{"formula": "Ge-Ge bond oxidation of GeH(OH)2-GeH3 (germanium cluster model) by H2O2 with HF in aqueous solution", "case": "nonconcerted oxidation, 3 additional explicit H₂O, 1 M preformed etchant complex", "xc": "PBE0-D3(BJ)/SMD//B3LYP-D4", "remark": "this method missed its lab check", "reactant-complex free energy at 25 °C, referenced to the free reactants [kJ mol⁻¹]": 16.3, "ΔG at 25 °C from the separated reactants to the first transition state (Ge–O bond formation with hydrogen transfer) [kJ mol⁻¹]": 105.3, "relative free energy ΔG of the adduct IM1 at 25 °C (separated reactants taken as zero) [kJ mol⁻¹]": 43.8, "ΔG_TS2 relative to the free reactants (Ge-F bond forming, T = 25 °C) [kJ mol⁻¹]": 95.1, "second-intermediate free energy referenced to the free reactants (adduct, 25 °C) [kJ mol⁻¹]": 79.1, "Gibbs energy of the third transition state relative to the separated reactants (Ge-O forms, Ge-Ge breaks, O-O breaks and 2 H transfers, 25 °C) [kJ/mol]": 109.8}
{"formula": "solution-phase oxidation by HO2⁻ of the Si–Si linkage in SiF3–SiH2OH (a cluster mimicking silicon, with water as solvent)", "case": "explicit solvation by 3 extra waters, 1 molar etchant, oxidation in more than one elementary step", "xc": "LC-ωPBE-D3(BJ)/SMD//B3LYP-D4", "remark": "this method missed its lab check", "reactant-complex free energy at 25 °C, referenced to the free reactants [kJ mol⁻¹]": -18.9, "Gibbs free energy of the first transition state (Si-O bond formation and 3 H transfers) relative to the separated reactants at 25 °C [kJ mol⁻¹]": -9.5, "Gibbs free energy change for forming the intermediate adduct from the separated reactants at 25 °C [kJ mol⁻¹]": -55.8, "relative Gibbs energy of TS2 at 25 °C (forming Si–O, breaking Si–Si and O–O, 3 H transfers, separated reactants = 0) [kJ mol⁻¹]": -4.2, "G_rel of the product complex (25 °C, reference: infinitely separated reactants) [kJ mol⁻¹]": -637.7}
{"formula": "the aqueous cleavage of the Si-O bond of Si(CH3)2(OH)-OSiH3 (a cluster model of a low-k organosilicate) by HF with H3PO4", "case": "3 further explicit waters, etchant at 1 mol/L, its parts already together, associative path", "xc": "PBE0-D3(BJ)/SMD//B3LYP-D4", "remark": "this method missed its lab check", "reactant-complex free energy at 25 °C, referenced to the free reactants [kJ mol⁻¹]": 7.8, "Gibbs free energy of the first transition state (Si-F bond formation and 2 H transfers) relative to the separated reactants at 25 °C [kJ mol⁻¹]": 71.5, "Gibbs free energy change for forming the intermediate adduct from the separated reactants at 25 °C [kJ mol⁻¹]": 55.0, "free energy at 25 °C of the transition state TS2 for Si–O cleavage with 2-fold H transfer relative to the reactants at infinite separation [kJ mol⁻¹]": 66.0, "G_rel of the product complex (25 °C, reference: infinitely separated reactants) [kJ mol⁻¹]": 2.6}
{"formula": "the aqueous cleavage of the Hf-N bond of HfF3-NH2 (a cluster model of the oxidised surface of a nitride of Hf) by OH⁻", "case": "3 further explicit waters, etchant at 1 mol/L, hydrolysis", "xc": "ωB97M-V/SMD//B3LYP-D4", "remark": "this method missed its lab check; includes the metal's uptake of water; the metal may hold too few waters", "reactant-complex free energy at 25 °C, referenced to the free reactants [kJ mol⁻¹]": -204.3, "Gibbs energy of activation Δ‡G from separated reactants (hafnium–nitrogen bond cleavage, T = 25 °C) [kJ mol⁻¹]": -154.9, "G_rel of the product complex (25 °C, reference: infinitely separated reactants) [kJ mol⁻¹]": -195.6}